DFT results

DFT (LDA) gives bcc Ta (110) (9.3 Å film) (remark: doubtful: it includes the strain energy of another functional's geometry) a surface energy γ of 2.7 J m-2. In the lab, Ta (Im-3m) shows a mean surface energy of 2.5 J/m² (solid-vapor, at the melting point).

PET-OMAD-S (machine-learned potential) gives the (11-20) surface of TaSiC2 (space group P3m1) (8.0 Å film) a surface energy γ of 2.2 J m-2.

DFT-PBEsol gives a S(N) center (site 2 of 3) in Zr₃HfCN₃ (space group #160) (1 in 12) a substitution energy of 2.0 eV.

r2SCAN+rVV10 predicts that As substituting for S in Cd2SSe (space group P4/nmm) (1 in 8) has a D(E) averaged from about 0.4 eV below to about 0.4 eV above EF of 0.251 states/eV per atom.

DFT-PBE gives Sn₂KAsBr₂ (112̄0) (space group #187) (6.3 Å film) (remark: doubtful: it includes the strain energy of another functional's geometry) a surface energy γ of 0.2 J m-2.

WC gives a Sc(Mo) center in a sheet of ordered W₀.₅Mo₀.₅S₁.₅Se₀.₅ (25% Sc) (remark: doubtful: the moment doesn't fit the electron count, so bands are partly filled on this k-mesh) a net spin magnetic moment per cell of 0.545 Bohr magnetons and a maximum local spin moment of 0.074 Bohr magnetons.

HSE06@PBE predicts that a sheet of SnGeSSe (space group Pmc21) (4 layers) (remark: doubtful) has an electron affinity (EA) of 4.1 eV.

DFT-PBEsol gives Co₄Rh (010) (space group #71) (7.0 Å film) a surface energy γ of 2.8 J m-2.

DFT-PBEsol predicts that a neutral Sn vacancy in ZnSnO3 (space group R32) (40-atom cell) has a net spin magnetic moment per cell of 3.998 Bohr magnetons and a maximum local spin moment of 0.307 Bohr magnetons.

DFT-PBE predicts that ordered Sn₀.₅Ge₀.₁₂₅Si₀.₃₇₅ (space group #160) (under +1% of biaxial strain in the (0001) plane) has a D(E) averaged from about 0.4 eV below to about 0.4 eV above EF of 0.191 states/eV per atom.

DFT-PBE predicts that AgCd (space group #166) has a lattice constant a of 4.780 Å, a length of lattice vector c of 5.895 Å, a ρ of 9.407 g/cc, an average nearest-neighbor distance of 2.930 Å and a mean interatomic distance between cadmium and its 8 nearest neighbouring atoms of 2.934 Å.

DFT-PBE predicts that L12 PtPd₃ has a G_VRH of 51.58 GPa, a polycrystalline Young's modulus (Hill) of 141.8 GPa, a mixing energy relative to Pd and Pt in the Fm3̄m structure of -22.94 meV atom⁻¹, a Poisson's ratio (Voigt–Reuss–Hill average) of 0.375, a longitudinal wave speed cL in a polycrystal of 4.303 km/s and a polycrystalline shear wave velocity of 1.924 km/s.